N vacancy close to the SiO₂/GaN interface for the two polar orientations of GaN, 3.2 Å into GaN from interface 2, N-polarity (0001̄) face of GaN touching SiO₂, 4 bonds to Ga by HISS (remark: one site in one model; not converged with the cell's size; the same calculation in HSE06 missed its lab check) => effective correlation energy U (charge +2) -0.11 eV, effective correlation energy U (charge +1) 2.36 eV
an O vacancy near the interface of amorphous ZrO2 on amorphous SiO2, 0.6 Å into the amorphous ZrO2 from interface 2, at a site bonded to 1 Si + 2 Zr by r2SCAN meta-GGA (remark: one site in one model; includes a wider rearrangement of the stack; not converged with the cell's size; the same calculation in HSE06 missed its lab check) => effective correlation energy U (charge -1) 0.21 eV